Calculated properties

NiPt$_5$GaAl(1 1 1) (P4/mmm, tetragonal) / DFT (r2SCAN) / surface energy γ: 1.87 J/m²
Er$_4$WN$_4$ (P4/nmm, tetragonal) / DFT (r2SCAN) / V/N: 14.2 Å³ per atom
La$_3$InSe$_6$(1 1 0) (Cmc2$_1$, orthorhombic) / r2SCAN+rVV10 / VBM depth below vacuum: 5.12 eV
BeP$_2$O$_6$ (beryllium polyphosphate) (C2/m, monoclinic) / r2SCAN+rVV10 / mass density: 2.01 g cm⁻³ / formation energy ΔE$_{cp}$ relative to the most competing phases: 39 meV atom⁻¹ / cohesive energy E$_c$: 5.62 eV atom⁻¹
Li$_2$PdSn(1 1 1) (F$\bar{4}$3m, cubic) / DFT (r2SCAN) (remark: on the second side of (111), nearest to Pd) / r2SCAN activation energy for H$_2$ dissociation from the gas phase: 0.12 eV
tetragonal scheelite BiVO4 (I41/a) / G0W0 with the Bethe-Salpeter equation (from r2SCAN) / computed G0W0+BSE optical gap: 3.19 eV / lowest direct exciton energy (G0W0+BSE): 3.25 eV / computed exciton binding energy included in the optical gap: 0.31 eV
Ti$_8$MoC$_6$Sb$_2$ (Pc, monoclinic) / DFT (r2SCAN) / modulus of rigidity: 101 GPa / Young's modulus (Y): 252 GPa
BiHf$_7$Si$_7$O$_{27}$(BO$_3$)(O$_2$) (Pm, monoclinic) / hybrid DFT (HSE06) / computed band-gap energy: 3.86 eV